Computed values

Ga3BN4 (P-43m) | RPA@r2SCAN | GaN–BN mixing energy (F4̄3m endmembers as reference) 213.4 meV atom⁻¹